CoFeNd2O6 (P4/mmm) | PET-OMat-S (machine-learned potential) | GH: 95.39 GPa | E_VRH: 236.3 GPa | c11: 294.0 GPa | c12: 68.36 GPa | c13: 82.80 GPa | c33: 301.2 GPa
Co3Ni2Si5 (P4/mmm) | LDA+SOC | net magnetization: 0.1 μ_B/atom
PbBa4O5 (I4/m) | r2SCAN (remark: doubtful) | me*: 0.60 m₀
C12H8AgN5O3 (C2) | HISS+SOC (remark: doubtful) | hole conductivity effective mass (directional harmonic mean): 4.909 m₀
Cu5Ag2Ni (Pmmm) | PET-OMat-S (machine-learned potential) (remark: without LO-TO splitting) | ω_max(Γ): 248 cm⁻¹
Ga3Sc5N8 (C222) | PET-OMat-S (machine-learned potential) | enthalpy of formation: -1.2 eV per atom
RuBi2TiO6 (R3) | optPBE-vdW | enthalpy of formation: -1.8 eV per atom
TaIr3Mg2 (P4/mmm), at 5 GPa | LDA | calculated Eg: 0.0 eV
Pt5Se9Te (Cm) | rev-vdW-DF2 | enthalpy of formation: -0.4 eV per atom
Ta3ZrC4 (C2/m) | vdW-DF-cx | density of states N(E) averaged over approximately EF ± 0.2 eV: 0.299 states/eV per atom
Zn4ScAs2 (P42/mnm) | PBEsol | density of states N(E) averaged over approximately EF ± 0.4 eV: 0.476 states/eV per atom
GaCrMoC (P-3m1) | LDA | density of states N(E) averaged over approximately EF ± 0.2 eV: 0.791 states/eV per atom
Cu3TeSe3Br (R3m) | PBEsol | bulk elastic modulus: 50 GPa
HfFeAs (P-62m) | PET-OMat-S (machine-learned potential) (remark: not the ground state) | GH: 66.28 GPa | E_VRH: 174.2 GPa | c11: 235.8 GPa | c12: 125.1 GPa | c13: 125.2 GPa | c33: 193.1 GPa
LiAlS2 (lithium aluminum disulfide) (I-42d) | r2SCAN | me*: 0.43 m₀
Al3Ga5Se5S3 (P3m1) | r2SCAN+D3(BJ) | V/N: 23 Å3/atom
C6H6N4O2 (P-1), +2% biaxial strain in the (100) plane, other dimensions held | HSE06+D3(BJ) | calculated Eg: 3.9 eV
In5Au3Ni3Pd (P3m1) | SG4 | density of states N(E) averaged over approximately EF ± 0.4 eV: 0.493 states/eV per atom
UCo4Sn (F-43m), +1.5% uniaxial strain along [111], other dimensions held | HISS | calculated Eg: 0.0 eV
Zr3S4Te2 (P3m1), at 3 GPa | r2SCAN+D3(BJ) | unit-cell parameter a: 3.706 Å | c-axis lattice parameter: 17.77 Å | density: 5.161 g/cm3 | mean nearest-neighbour distance: 2.617 Å | shortest S–neighbor distance in the first coordination shell: 2.520 Å | d_max from S to its first coordination shell: 2.569 Å
Zn4STe3 (R3m) | LDA | V/N: 26 Å3/atom
PbCdNa2O4 (P2/m) | BEEF-vdW | V/N: 14 Å3/atom
Pd8Mo (I4/mmm), +1.5% biaxial strain in the (001) plane, other dimensions held | PBEsol (remark: doubtful: the average over energy may be far from the value at the Fermi level itself, and can even change the other way) | density of states N(E) averaged over approximately EF ± 0.2 eV: 0.903 states/eV per atom
Mg3Be3SeTe5 (P3m1) | PBEsol | c13: 28.41 GPa | c33: 103.3 GPa | c44: 10.31 GPa | Voigt-Reuss-Hill Poisson ratio ν_VRH: 0.335 | longitudinal sound velocity vl (polycrystalline): 4.046 km/s | isotropic aggregate VS: 2.017 km/s
AlLa4SiNO8 (P21/c) | PBEsol | GH: 53.93 GPa | E_VRH: 140.7 GPa | Voigt-Reuss-Hill Poisson ratio ν_VRH: 0.305 | longitudinal sound velocity vl (polycrystalline): 5.954 km/s | isotropic aggregate VS: 3.155 km/s
D019 Fe3Ge (P63/mmc), spins parallel | PBEsol (remark: doubtful) | density of states N(E) averaged over approximately EF ± 0.4 eV: 0.883 states/eV per atom
Cd2GaFe3 (P4/mmm) | PBEsol (remark: without LO-TO splitting) | ω_max(Γ): 256 cm⁻¹
BiSnSe3 (R-3), +1.6% biaxial strain in the (0001) plane | PET-OMat-S+D3(BJ) (machine-learned potential) | V/N: 29 Å3/atom
CsRb4I5 (Immm) | PET-OMat-S+D3(BJ) (machine-learned potential) | GH: 4.80 GPa | E_VRH: 12.56 GPa | Voigt-Reuss-Hill Poisson ratio ν_VRH: 0.309 | longitudinal sound velocity vl (polycrystalline): 2.188 km/s | isotropic aggregate VS: 1.149 km/s | θD from the mean sound velocity: 103.4 K
CoW5Ta6 (Immm) | MACE-MPA-0 (machine-learned potential) | bulk elastic modulus: 287 GPa
PtSe2 (platinum diselenide) (Pa-3) | mTASK | density of states N(E) averaged over approximately EF ± 0.4 eV: 0.558 states/eV per atom
Hf3WSc3N8 (R-3m) | PBEsol | calculated Eg: 0.0 eV